Q: What does r²SCAN give for the GaMg4Sn5 (101) surface [P4/mmm] (film thickness 9.9 Å)?
A: The surface energy is 0.52 J/m².

Task: estimate the PBEsol result for neutral antisite sulfur on the tellurium sublattice (site 1 of 6) in Mg2STe6Zn5 [R3m] (42-atom supercell, elemental reference states).
Answer: ΔEf -1.20 eV

Q: What does HSE06 give for the (010) surface of Bi3AsSe3 [P21/m] (10.5 Å film)?
A: The ionisation energy is 5.01 eV.

Task: estimate the HSE06 result for the (10-10) surface of ScHfP2 [R-3m] (4.2 Å film) (remark: doubtful: it includes the strain energy of another functional's geometry).
Answer: surface energy 1.48 J/m²

Task: estimate the PBEsol result for Nb4Ni [Fmmm].
Answer: electronic DOS in a window of about ±0.2 eV centered on the Fermi energy 0.987 states/eV per atom

Task: estimate the TASK result for the BaCu2In (10-10) surface [P63/mmc] (film thickness 7.8 Å).
Answer: vacuum work function 2.44 eV

Q: What does HISS give for the Cd2Ge2Sr (100) surface [I4/mmm] (film thickness 4.5 Å) (remark: doubtful: it includes the strain energy of another functional's geometry)?
A: The surface energy is 0.71 J/m².

Q: What does r²SCAN give for the (010) surface of Zr2Ta3Si4 [P21/c] (13.6 Å film)?
A: The electronic DOS in a window of about ±0.2 eV centered on the Fermi energy is 0.439 states/eV per atom.

Q: What does LDA give for GeLu2Te [I-42d]?
A: The calculated energy band gap is 0.37 eV.

Q: What does MACE-MPA-0 (machine-learned potential) give for the AlCaGePt2 (100) surface [P4/nmm] (film thickness 6.1 Å)?
A: The surface energy is 0.97 J/m².

Q: What does r²SCAN+SOC give for neutral antisite tantalum on the copper sublattice in CuGeTa [Pnma] (24-atom supercell, elemental reference states) (remark: doubtful: it includes the strain energy of another functional's geometry)?
A: The ΔEf is 0.95 eV.

Q: What does PBEsol give for the AlCu2Pt (010) surface [C2/m] (film thickness 6.9 Å)?
A: The surface energy is 2.06 J/m².

Task: estimate the PET-OMat-S (machine-learned potential) result for AgS4TiY [Imma].
Answer: G_VRH 22.60 GPa, VRH-averaged elastic modulus E 60.42 GPa, maximum zone-centre vibrational frequency of the computational cell 331.6 cm^-1, VRH Poisson's ratio 0.337, vL (polycrystal) 4.810 km/s and shear sound speed (polycrystalline) 2.388 km/s

Task: estimate the r²SCAN result for Au2La2Ni [C2/m].
Answer: cell parameter a 11.28 Å, unit-cell parameter b 4.028 Å, unit-cell parameter c 11.86 Å, mass density 10.02 g/cm^3, average nearest-neighbor distance ⟨dNN⟩ 2.741 Å and β (conventional cell) 116.1 deg

Q: What does r²SCAN give for AuNb6Rh [Pm-3]?
A: The cell parameter a is 5.182 Å.

Q: What does LDA give for LiSrAs [Pnma]?
A: The calculated smallest direct gap is 0.992 eV.

Task: estimate the r²SCAN result for the MoV3 (100) surface [Immm] (film thickness 9.0 Å).
Answer: surface energy 3.05 J/m²

Task: estimate the HISS result for the Cl6MgRbRh (11-20) surface [P312] (film thickness 6.2 Å).
Answer: ionisation energy 8.66 eV

Task: estimate the mBEEF result for the Ir2MgSc3 (110) surface [P4/mmm] (film thickness 8.8 Å) (remark: doubtful: it includes the strain energy of another functional's geometry).
Answer: surface energy 1.44 J/m²

Q: What does HSE06 give for HfO4Sn [Cmmm]?
A: The incompressibility is 218 GPa.

Task: estimate the SevenNet-0 (machine-learned potential) result for a nickel atom occupying a manganese lattice site in FeMn2V3 [P4/mmm] (site fraction 1/8).
Answer: substitution energy 0.27 eV

Task: estimate the r²SCAN+rVV10 result for the (100) facet of NaIO3 (sodium iodate) [Pnma] (film thickness 12.8 Å).
Answer: electron affinity 3.34 eV

Q: What does r²SCAN give for the MnNb4Ta3 (110) surface [P4/mmm] (film thickness 9.1 Å) (remark: doubtful: the cells may be in different spin or electronic states, so their differences needn't come from the stated change)?
A: The electronic DOS in a window of about ±0.2 eV centered on the Fermi energy is 1.072 states/eV per atom.

Q: What does vdW-DF-cx give for a neutral Ag-on-Al antisite in ScAgCuAl [F-43m] (32-atom cell)?
A: The electronic DOS in a window of about ±0.4 eV centered on the Fermi energy is 0.444 states/eV per atom.

Task: estimate the SCAN result for PbZrO3 [R-3c] (remark: doubtful: it includes the strain energy of another functional's geometry).
Answer: E_f -2.78 eV per atom

Q: What does OFR2 give for AgScZn2 [Fm-3m]?
A: The electronic DOS in a window of about ±0.2 eV centered on the Fermi energy is 0.374 states/eV per atom and the average Fermi velocity is 6.030 10⁵ m/s.

Q: What does r²SCAN+rVV10 give for CdSnWO6 [P42nm]?
A: The hole effective mass (harmonic mean over directions) is 2.004 m0.

Q: What does PBEsol give for GaPdY2 [Fm-3m]?
A: The incompressibility is 86 GPa.

Task: estimate the BLYP result for the Co2MoPt (100) surface [I-4m2] (film thickness 5.5 Å).
Answer: vacuum work function 4.09 eV

Task: estimate the HSE06 result for a cobalt atom occupying a hafnium lattice site in HfS3 (hafnium trisulfide) [P21/m] (site fraction 1/8) (remark: doubtful).
Answer: calculated maximum gap around the Fermi energy 0.750 eV
Experimentally, undoped HfS3 (ZrSe3 type, P21/m) has an optical gap of 2.8 eV (optical absorption).

Q: What does rev-vdW-DF2 give for BrH2HgN [Pmma]?
A: The volume per atom is 16.7 Å^3/atom.

Task: estimate the GW (G0W0 from r²SCAN) result for an atomically thin sheet of Bi2SSb2Te5 [P2/m] (1 monolayer).
Answer: calculated smallest direct gap 1.532 eV